First-principles data

## monoclinic ZrO2, Zr-site Cr (Cr_Zr), charge -1, spin 3/2, about C1 symmetry, nucleus: Zr with 7 O at 2.05 to 2.27 Å, 3.12 Å from the atom with the most spin
PBEsol on HSE06 geometries results
remark: hardly checked against measurements for such a metal; the isotropic part is numerically unsure by about 3 MHz; the isotropic part lacks core polarization
⁹¹Zr Fermi contact term A_iso: -4.84 MHz